With r2SCAN+rVV10, we obtain for the Mg-In-Bi compound MgIn$_{12}$Bi$_6$ in R$\bar{3}$m a bulk resistivity times mean free path along the axis where the product is largest of 22.1 ×10⁻¹⁶ Ω m².
Calculations on the Cr-Be compound CrBe$_{12}$ in I4/mmm with DFT (r2SCAN) yield a calculated band gap of 0.00 eV. In the lab, CrBe12 (I4/mmm) shows a band gap of 0 eV (a metal, no gap).